Calculations on La$_{4}$Pd$_{3}$O$_{8}$ in I4/mmm with r2SCAN yield a density of states within about 0.4 eV of the Fermi energy of 0.147 states/eV per atom.
With r2SCAN+rVV10, we obtain for PbMg$_{5}$Se$_{6}$ in C2/m a calculated E$_{g}$ (direct) of 2.941 eV.